Calculated properties

## AlZn3 (space group P4/mmm)
PBEsol results
electronic density of states near the Fermi level (within about 0.2 eV): 0.311 states/eV per atom
G_Hill: 23.16 GPa
Hill-averaged Young's modulus: 63.79 GPa
single-crystal elastic constant C11: 135.3 GPa
single-crystal elastic constant C12: 79.30 GPa
single-crystal elastic constant C13: 49.84 GPa